Computed values

crystal	symmetry	theory	remark	result
tetragonal RbNa2TaSe4	No. 121	SCAN+rVV10	-	directionally averaged hole effective mass (harmonic mean) 1.061 m0
Ba4P2IBr	P2/m	mTASK	doubtful	directionally averaged hole effective mass (harmonic mean) 2.438 m0
rhombohedral In3Al4As7	No. 160	r2SCAN meta-GGA	-	directionally averaged hole effective mass (harmonic mean) 0.194 m0
triclinic Mg3Zn2S4Te	No. 1	AM05	-	directionally averaged hole effective mass (harmonic mean) 0.584 m0; mixing energy relative to Zn5S4Te and Mg5S4Te in the I-4 structure 18.61 meV per atom
Cd2Si2AsSb3	C2	DFT (PBEsol)	doubtful: the gap is so narrow that the bands may be inverted	directionally averaged hole effective mass (harmonic mean) 0.048 m0
monoclinic Sr2CaPbTe4	No. 10	r2SCAN meta-GGA	doubtful	directionally averaged hole effective mass (harmonic mean) 0.925 m0
triclinic AsP3O4F4	No. 1	r2SCAN+D3(BJ)	doubtful: it relaxed to a cell whose proportions differ from the given one's by over 8%	directionally averaged hole effective mass (harmonic mean) 1.853 m0; maximum zone-centre phonon frequency ω_max of the modelled cell 930.6 cm^-1; mixing energy relative to AsOF and POF in the Cc structure -3.673 meV per atom
Ga3VO7	R3m	r2SCAN+rVV10	-	directionally averaged hole effective mass (harmonic mean) 1.977 m0
cubic TaRuAs	No. 216	DFT (PBEsol)	-	directionally averaged hole effective mass (harmonic mean) 0.625 m0; shear modulus (VRH average) 71.08 GPa; E_VRH 191.6 GPa; elastic stiffness c11 284.7 GPa; elastic stiffness c12 172.7 GPa
Ti2Sn3C5	R3m	r2SCAN meta-GGA	-	directionally averaged hole effective mass (harmonic mean) 0.423 m0
rhombohedral Sn4S7Te	No. 160	r2SCAN meta-GGA	-	directionally averaged hole effective mass (harmonic mean) 0.860 m0
trigonal Zr2PtS6	No. 164	r2SCAN+D3(BJ)	-	directionally averaged hole effective mass (harmonic mean) 1.078 m0
monoclinic RbAsS2	No. 9	r2SCAN meta-GGA	doubtful	directionally averaged hole effective mass (harmonic mean) 2.127 m0
monoclinic Pb2Mg2SeSTe2	No. 6	r2SCAN meta-GGA	-	directionally averaged hole effective mass (harmonic mean) 0.342 m0
monoclinic Ag2SiS3	No. 9	r2SCAN+D3(BJ)-ATM	doubtful	directionally averaged hole effective mass (harmonic mean) 1.685 m0
monoclinic ZnTeO4	No. 13	mBJ	doubtful	directionally averaged hole effective mass (harmonic mean) 1.711 m0